Calculations on Ba3V2O8 in R-3m with DFT (r2SCAN) yield a r2SCAN high-frequency relative permittivity of 3.68.